Computed values

1. surface reaction SiIN(C(CH3)(NCH(CH3)2))(CH(CH3)2)(ads) → iPr-amd(ads) + SiI(ads) on the Ni/Si termination of NiSi(111), iPr-amd: N,N'-diisopropylacetamidinate: harmonic transition-state theory on optB88-vdW//rev-vdW-DF2 (remark: the same calculation in rev-vdW-DF2 missed its lab check on barriers; the saddle has no imaginary mode on a rigid slab; the saddle is mainly another motion than the bond's breaking) base-10 logarithm of the per-site reverse rate constant in s⁻¹ at 300 °C and unit coverages 2.2
2. surface step Mo(CH2CHCHCH2)* + O* → Mo(CH2CHCCH2)* + OH* on the (110) face of molybdenum: harmonic transition-state theory on rev-vdW-DF2 (remark: this method missed its lab check on barriers; a bond is so stretched that an adsorbate may be little more than its pieces) base-10 logarithm of the per-site reverse rate constant in s⁻¹ at 300 °C and unit coverages 6.5
3. decomposition of adsorbed RhH(PF3)4 to adsorbed RhH(PF3)3 and adsorbed PF3 on the Rh(111) surface: harmonic transition-state theory on RPBE//rev-vdW-DF2 (remark: no saddle was found on the path) base-10 logarithm of the per-site reverse rate constant in s⁻¹ at 300 °C and unit coverages -14.9, log10 of the reaction probability per gas-surface collision at 300 °C -19.4
4. the reaction Ti(CH3)Cl3* + SiH3* → Ti(CH3)Cl2* + SiH3Cl* on Si-terminated C49-TiSi2(021) (axes a < c < b): harmonic transition-state theory on optB88-vdW//rev-vdW-DF2 (remark: the same calculation in rev-vdW-DF2 missed its lab check on barriers; the surface itself rearranges; the barrier may be too low, as DFT didn't follow the whole path; DFT didn't follow the whole path) base-10 logarithm of the per-site reverse rate constant in s⁻¹ at 300 °C and unit coverages 1.5
5. the reaction Cu(cod)* → Cu(cyclo[CCH2CH2CHCHCH2CH2CH])* + H* on Al-terminated θ-CuAl2(001), cod: 1,5-cyclooctadiene: harmonic transition-state theory on optB88-vdW//rev-vdW-DF2 (remark: the same calculation in rev-vdW-DF2 missed its lab check on barriers; the surface itself rearranges) base-10 logarithm of the per-site reverse rate constant in s⁻¹ at 300 °C and unit coverages 5.7
6. acac detachment on Al/Co-terminated CoAl(110) (Al(CH3CH(CH2)CH3)(acac) → Al(CH3CH(CH2)CH3) + acac, all species adsorbed), acac: acetylacetonate: harmonic transition-state theory on optB88-vdW//rev-vdW-DF2 (remark: the same calculation in rev-vdW-DF2 missed its lab check on barriers; the saddle has no imaginary mode on a rigid slab; DFT didn't follow the whole path) base-10 logarithm of the per-site reverse rate constant in s⁻¹ at 300 °C and unit coverages 10.9
7. the reaction Al(CH3CH(CH2)CH3)2(Cp)* → Al(CH3CH(CH2)CH3)2* + (Cp)* on Al-terminated Al3Ti(110): harmonic transition-state theory on RPBE//rev-vdW-DF2 base-10 logarithm of the per-site reverse rate constant in s⁻¹ at 300 °C and unit coverages 1.6, log10 of the reaction probability per gas-surface collision at 300 °C -15.0
8. dissociation of adsorbed CO2 into adsorbed CO and an adsorbed O atom on Si-terminated PtSi(011) (axes b < a < c): harmonic transition-state theory on optB88-vdW//rev-vdW-DF2 (remark: the same calculation in rev-vdW-DF2 missed its lab check on barriers; the surface itself rearranges) base-10 logarithm of the per-site reverse rate constant in s⁻¹ at 300 °C and unit coverages 11.3
9. the reaction SiI2CH3* → CH3* + SiI2* on Si-terminated tetragonal MoSi2(112): harmonic transition-state theory on rev-vdW-DF2 (remark: this method missed its lab check on barriers; a pose with a barely broken bond is lower; only an estimate, as no saddle converged) base-10 logarithm of the per-site reverse rate constant in s⁻¹ at 300 °C and unit coverages 1.9
10. reaction AlH2(dmap)* → AlH(dmap)* + H* on Cu(111), dmap: 1-dimethylamino-2-propoxide: harmonic transition-state theory on optB88-vdW//rev-vdW-DF2 (remark: the same calculation in rev-vdW-DF2 missed its lab check on barriers) base-10 logarithm of the per-site reverse rate constant in s⁻¹ at 300 °C and unit coverages 11.2, log10 of the reaction probability per gas-surface collision at 300 °C 0.0
11. reaction H2* → 2 H* on Ru(0001) precovered with 1.9 dmpd per nm², 1.59 nm² cell, dmpd: 2,4-dimethylpentadienyl: harmonic transition-state theory on optB88-vdW//rev-vdW-DF2 (remark: the same calculation in rev-vdW-DF2 missed its lab check on clean surfaces' barriers) base-10 logarithm of the per-site reverse rate constant in s⁻¹ at 300 °C and unit coverages 7.9, decadic logarithm of the reactive sticking coefficient at 300 °C in the absence of blocking by the layer -0.3
12. reaction HCl* → Cl* + H* on Sc/Si-terminated ScSi(010) (axes c < a < b): harmonic transition-state theory on r2SCAN+rVV10//rev-vdW-DF2 (remark: the same calculation in rev-vdW-DF2 missed its lab check on barriers; the program warned about an electronic state; probably too high; no saddle, as the path falls straight to the products; a reactant or product has no intact minimum) base-10 logarithm of the per-site reverse rate constant in s⁻¹ at 300 °C and unit coverages -7.9